Computed values

HSE06 on r2SCAN geometries run on GaAs (gallium(III) arsenide) in F-43m, no. 216, Sn on Ga's site at the Ga core of the perfect 60° dislocation, Burgers vector 1/2⟨110⟩, line along ⟨110⟩, glide plane (111), core structure: glide set, with a 5/7 ring and a single period, one defect per 16.0 Å of line (remark: the same calculation in r2SCAN missed its lab check in Si; includes the potential of a charged line, which depends on the cell) finished: binding energy to the dislocation (positive if they attract, Fermi level at mid-gap, charge -1 at the core and +1 in the bulk) = 0.35 eV, binding energy to the dislocation (positive if they attract, charge +1) = 0.11 eV
r2SCAN run on InP (indium(III) phosphide) in F-43m, no. 216, P vacancy at the P core of the 30° Shockley partial, Burgers vector 1/6⟨112⟩, line along ⟨110⟩, glide plane (111), core structure: glide set, with its core atoms paired along the line, one defect per 16.7 Å of line (remark: this method missed its lab check in Si; includes the potential of a charged line, which depends on the cell) finished: binding energy to the dislocation (positive if they attract, Fermi level 0.49 eV above the valence band) = 1.14 eV, binding energy to the dislocation (positive if they attract, Fermi level 0.99 eV above the valence band) = 1.68 eV
r2SCAN run on Si (silicon) in Fd-3m, no. 227, Ta on Si's site at the 90° Shockley partial, Burgers vector 1/6⟨112⟩, line along ⟨110⟩, glide plane (111), core structure: glide set, with the double-period reconstruction, one defect per 15.4 Å of line (remark: this method missed its lab check) finished: binding energy to the dislocation (positive if they attract, charge 0) = 1.36 eV, binding energy to the dislocation (positive if they attract, charge +1) = 1.33 eV, binding energy to the dislocation (positive if they attract, charge -1) = 1.36 eV
HSE06 on r2SCAN geometries run on SiC in P63mc, Cr on Si's site at the C core of the Frank partial of vacancy type, 4H polytype, Burgers vector 1/4[0001], line along ⟨11-20⟩, fault plane (0001), lowest core structure found, one defect per 12.3 Å of line (remark: the same calculation in r2SCAN missed its lab check in Si) finished: binding energy to the dislocation (positive if they attract, Fermi level 0.74 eV above the valence band) = 1.54 eV, binding energy to the dislocation (positive if they attract, Fermi level 2.27 eV above the valence band) = 2.11 eV
dielectric-dependent r2SCAN hybrid on r2SCAN geometries run on Ge in Fd-3m, interstitial Co at the 90° Shockley partial, Burgers vector 1/6⟨112⟩, line along ⟨110⟩, glide plane (111), core structure: glide set, with the double-period reconstruction, one defect per 16.1 Å of line (remark: the same calculation in r2SCAN missed its lab check in Si; an electronic state is unsure) finished: binding energy to the dislocation (positive if they attract, Fermi level at mid-gap, charge -1 at the core and +1 in the bulk) = 0.36 eV